{"formula": "4H-SiC (P63mc) with Sb on 2.78% of the C sites (1.3×10²¹ cm⁻³)", "case": "periodic array of neutral dopants, site beside 4 Si (hexagonal), at the undoped r2SCAN lattice, site symmetry 3m, no spin-orbit coupling", "xc": "TASK on r²SCAN geometries", "remark": "the same calculation in HSE06 missed its lab check; another form is close in energy, and other methods may prefer it", "optical effective mass of the undoped host in the rigid-band approximation at the same electron concentration [m_0]": 0.428, "unscreened plasma energy Ep for an equal density of conduction electrons in the frozen band structure of the undoped crystal [eV]": 2.08}
{"formula": "hexagonal 2H-WSe2 (P63/mmc) with W sites 2% occupied by V (3.2×10²⁰ dopants/cm³)", "case": "layered bulk, neutral dopants in a periodic supercell, undoped r2SCAN+rVV10 lattice parameters, without SOC", "xc": "r²SCAN on r²SCAN+rVV10 geometries", "remark": "the same calculation in HSE06 missed its lab check", "optical effective mass of the undoped host at the same hole concentration in the rigid-band approximation [m_0]": 0.855, "unscreened plasmon energy of the undoped host at matched hole density in the rigid-band approximation (RBA) [eV]": 0.721}
{"formula": "2H polytype of WSe2 (P63/mmc) with arsenic replacing 6.25% of the selenium (2.0×10²¹ dopant atoms per cm³)", "case": "layered bulk, neutral dopants in a periodic supercell, undoped r2SCAN+rVV10 lattice parameters, without SOC", "xc": "LAK on r²SCAN+rVV10 geometries", "remark": "the same calculation in HSE06 missed its lab check; the sampled k-points may miss some valleys", "hole optical effective mass (undoped host, same hole concentration, jellium background) [m_0]": 0.886, "unscreened plasma energy Ep of the host crystal with the same hole density compensated by jellium instead of dopant ions [eV]": 1.77}
{"formula": "2H polytype of MoTe2 (P63/mmc) with tantalum replacing 12.5% of the molybdenum (1.6×10²¹ dopant atoms per cm³)", "case": "layered bulk, neutral dopants in a periodic supercell, undoped r2SCAN+rVV10 lattice parameters, without SOC", "xc": "r²SCAN on r²SCAN+rVV10 geometries", "remark": "the same calculation in HSE06 missed its lab check; the sampled k-points may miss some valleys", "hole optical effective mass (undoped host, same hole concentration, jellium background) [m_0]": 1.44, "unscreened plasma energy Ep of the host crystal with the same hole density compensated by jellium instead of dopant ions [eV]": 1.25}
{"formula": "heavily doped Si (Fd-3m) with Bi substituting for 1.85% of the host atoms (9.2×10²⁰ cm⁻³)", "case": "periodic neutral impurities, r2SCAN lattice of the undoped host, spin-orbit coupling neglected", "xc": "HSE06 on r²SCAN geometries", "remark": "this method missed its lab check", "optical effective mass of the undoped host in the rigid-band approximation at the same electron concentration [m_0]": 0.355, "unscreened plasma energy Ep for an equal density of conduction electrons in the frozen band structure of the undoped crystal [eV]": 1.89}
{"formula": "2H-MoSe2 (P63/mmc) with a substitutional P_Se density of 5.0×10²⁰ cm⁻³ (1.56% of the Se sublattice)", "case": "layered bulk, neutral dopants in a periodic supercell, undoped r2SCAN+rVV10 lattice parameters, without SOC", "xc": "TASK on r²SCAN+rVV10 geometries", "remark": "the same calculation in HSE06 missed its lab check", "optical effective mass of the undoped host at the same hole concentration in the rigid-band approximation [m_0]": 0.947, "unscreened plasmon energy of the undoped host at matched hole density in the rigid-band approximation (RBA) [eV]": 0.857}
{"formula": "Si3Ge (P-4m2) with Sb on 0.694% of the Si sites (2.5×10²⁰ cm⁻³)", "case": "ordered alloy, periodic array of neutral dopants, site beside 2 Si and 2 Ge, at the undoped r2SCAN lattice, site symmetry mm2, no spin-orbit coupling", "xc": "LAK on r²SCAN geometries", "remark": "the same calculation in HSE06 missed its lab check; another form is close in energy, and other methods may prefer it", "optical effective mass of the undoped host in the rigid-band approximation at the same electron concentration [m_0]": 0.450, "unscreened plasma energy Ep for an equal density of conduction electrons in the frozen band structure of the undoped crystal [eV]": 0.877}
{"formula": "SiGe (F-43m) with B replacing 3.12% of the Si atoms (7.3×10²⁰ cm⁻³)", "case": "ordered alloy supercell, periodic charge-neutral doping, pristine r2SCAN lattice constants, SOC not included", "xc": "TASK on r²SCAN geometries", "remark": "the same calculation in HSE06 missed its lab check", "optical effective mass of the undoped host at the same hole concentration in the rigid-band approximation [m_0]": 0.293, "unscreened plasmon energy of the undoped host at matched hole density in the rigid-band approximation (RBA) [eV]": 1.86}
{"formula": "4H-SiC:Al (P63mc, [Al] = 3.0×10²¹ cm⁻³, 6.25% of Si sites)", "case": "periodic supercell, dopant charge state q = 0, h site next to 4 C, undoped r2SCAN cell parameters, site point group 3m, SOC not included", "xc": "HSE06 on r²SCAN geometries", "remark": "this method missed its lab check; another form is close in energy, and other methods may prefer it", "optical effective mass of the undoped host at the same hole concentration in the rigid-band approximation [m_0]": 1.09, "unscreened plasmon energy of the undoped host at matched hole density in the rigid-band approximation (RBA) [eV]": 1.96}
{"formula": "2H polytype of MoS2 (P63/mmc) with phosphorus replacing 6.25% of the sulfur (2.3×10²¹ dopant atoms per cm³)", "case": "layered bulk, neutral dopants in a periodic supercell, undoped r2SCAN+rVV10 lattice parameters, without SOC", "xc": "HSE06 on r²SCAN+rVV10 geometries", "remark": "this method missed its lab check", "optical effective mass of the undoped host at the same hole concentration in the rigid-band approximation [m_0]": 0.880, "unscreened plasmon energy of the undoped host at matched hole density in the rigid-band approximation (RBA) [eV]": 1.90}
{"formula": "SiGe (F-43m) with B on 3.7% of the Si sites (8.7×10²⁰ cm⁻³)", "case": "ordered alloy, periodic array of neutral dopants, at the undoped r2SCAN lattice, no spin-orbit coupling", "xc": "HSE06 on r²SCAN geometries", "remark": "this method missed its lab check", "optical effective mass of the undoped host at the same hole concentration in the rigid-band approximation [m_0]": 0.329, "unscreened plasmon energy of the undoped host at matched hole density in the rigid-band approximation (RBA) [eV]": 1.91}
{"formula": "Si3Ge (P-4m2) with Al on 12.5% of the Ge sites (1.5×10²¹ cm⁻³)", "case": "ordered alloy, periodic array of neutral dopants, at the undoped r2SCAN lattice, no spin-orbit coupling", "xc": "HSE06 on r²SCAN geometries", "remark": "this method missed its lab check", "optical effective mass of the undoped host at the same hole concentration in the rigid-band approximation [m_0]": 0.375, "unscreened plasmon energy of the undoped host at matched hole density in the rigid-band approximation (RBA) [eV]": 2.36}